Simulation summary

Compound	Space group	Method	Density ρ [g cm⁻³]	Energy relative to competing phases [meV/atom]	Cohesive energy (E_coh) [eV/atom]
ZnSc2Se4	P63mc	r2SCAN meta-GGA	4.70	24	4.43